{"formula": "BaGe2Sb2", "sg": "#105", "xc": "DFT-r2SCAN", "density ρ [g/cm3]": 5.51, "atomisation energy per atom [eV atom⁻¹]": 3.43, "N(EF) [per eV per atom]": 0.093}
{"formula": "Mg2SeTe", "sg": "#156", "xc": "r2SCAN+rVV10", "density ρ [g/cm3]": 3.58, "energy above the lowest-energy combination of other phases [meV atom⁻¹]": 35, "atomisation energy per atom [eV atom⁻¹]": 3.43}
{"formula": "Fe5Ir3", "sg": "Cmmm", "xc": "DFT-r2SCAN", "density ρ [g/cm3]": 13.46, "energy above the lowest-energy combination of other phases [meV atom⁻¹]": 11, "atomisation energy per atom [eV atom⁻¹]": 5.76, "N(EF) [per eV per atom]": 0.30}
{"formula": "Sr2BiI", "sg": "R-3m", "xc": "r2SCAN+rVV10", "density ρ [g/cm3]": 5.27, "energy above the lowest-energy combination of other phases [meV atom⁻¹]": 14, "atomisation energy per atom [eV atom⁻¹]": 3.44}